First-principles data

DFT (PBEsol) gives Al$_2$Ti (space group P$\bar{3}$m1, trigonal) a resistivity times mean free path, ρλ (in the basal plane) of 6.943 10⁻¹⁶ Ω m² and a resistivity times mean free path, ρλ (along c) of 9.982 10⁻¹⁶ Ω m². DFT (PBE) predicts that Ag (space group Fm-3m) (+1.5% biaxial strain in the (001) plane) has a resistivity times mean free path, ρλ (in the basal plane) of 8.697 10⁻¹⁶ Ω m², a resistivity times mean free path, ρλ (along c) of 8.785 10⁻¹⁶ Ω m², an energy relative to the unstrained cell of 1.769 meV/atom and a mean in-plane stress, positive in tension of 1.050 GPa. r2SCAN meta-GGA gives B2 rhodium aluminide (space group Pm$\bar{3}$m, cubic) (uniaxial strain ε = -1% along [111]) a resistivity times mean free path, ρλ (in the basal plane) of 17.08 10⁻¹⁶ Ω m², a resistivity times mean free path, ρλ (along c) of 17.54 10⁻¹⁶ Ω m², an energy relative to the unstrained cell of 1.332 meV/atom and a uniaxial stress, positive in tension of -3.255 GPa. r2SCAN meta-GGA gives AlRuTa$_2$ (space group I4/mmm, tetragonal) a resistivity times mean free path, ρλ (in the basal plane) of 7.208 10⁻¹⁶ Ω m² and a resistivity times mean free path, ρλ (along c) of 8.383 10⁻¹⁶ Ω m². r2SCAN meta-GGA gives D022 Pd$_3$In a resistivity times mean free path, ρλ (in the basal plane) of 12.73 10⁻¹⁶ Ω m² and a resistivity times mean free path, ρλ (along c) of 9.516 10⁻¹⁶ Ω m². DFT (PBEsol) gives hexagonal WC (space group P-6m2) (+3% biaxial strain in the (0001) plane, other dimensions held) a resistivity times mean free path, ρλ (in the basal plane) of 21.45 10⁻¹⁶ Ω m², a resistivity times mean free path, ρλ (along c) of 33.23 10⁻¹⁶ Ω m², an energy relative to the unstrained cell of 52.66 meV/atom and a mean in-plane stress, positive in tension of 25.31 GPa. vdW-DF-cx gives gamma-vanadium dihydride (space group Fm$\bar{3}$m, cubic) (-1.5% biaxial strain parallel to (001)) a resistivity times mean free path, ρλ (in the basal plane) of 7.372 10⁻¹⁶ Ω m², a resistivity times mean free path, ρλ (along c) of 6.437 10⁻¹⁶ Ω m², an energy relative to the unstrained cell of 3.016 meV/atom and a mean in-plane stress, positive in tension of -5.234 GPa. DFT (PBEsol) gives Cu$_3$Ni (space group P$\bar{6}$m2, hexagonal) a resistivity times mean free path, ρλ (in the basal plane) of 6.136 10⁻¹⁶ Ω m² and a resistivity times mean free path, ρλ (along c) of 11.25 10⁻¹⁶ Ω m².